DFT results

| Crystal | Symmetry | Case | Method | Result |
|---|---|---|---|---|
| Au4N3Ti4 | R-3m, no. 166 | - | r2SCAN, harmonic | min. optical phonon freq. at Γ (DFT-r2SCAN, neg. if imag.) 36 cm⁻¹; highest optical phonon frequency at the Gamma point calculated with r2SCAN without LO/TO splitting 588 cm⁻¹; min. cell-doubling phonon freq. (r2SCAN, imaginary as negative) 18 cm⁻¹; frequency of the most unstable phonon mode from r2SCAN (negative, or 0 if all modes are stable) 0 cm⁻¹; max. phonon freq. (r2SCAN) 608 cm⁻¹; average phonon frequency (r2SCAN) 274 cm⁻¹ |
| InN7Y7 | P4/nmm, no. 129 | - | r2SCAN meta-GGA | theoretical E_gap 0.00 eV |
| Bi2HgNb5Ta10 | P4/mmm, no. 123 | - | r2SCAN meta-GGA | ρ 13.24 g/cm3; decomposition energy ΔEd (compound minus competing phases) 27 meV per atom; cohesive energy per atom 6.49 eV/atom; N(EF) 1.00 per eV per atom |
| CsCuMoTe4 | I-4 | temperature: 300 | Boltzmann equation in the hybrid HSE06 | mean phonon thermal conductivity at 300 K from Boltzmann transport with the HSE06 hybrid functional 0.48 W/m-K; phonon thermal conductivity κph in the direction where it is lowest, from the Boltzmann equation with HSE06 at 300 K 0.21 W/m-K; anisotropy factor κ_lat(max)/κ_lat(min) at T = 300 K from the BTE with the HSE06 hybrid functional 4.81; mean ratio of phonon linewidth to phonon frequency at 300 K from the Boltzmann equation with HSE06 force constants 6.00 %; relative weight of the Wigner coherence term in κ_lat at 300 K (BTE with the HSE06 hybrid functional) 13.27 % |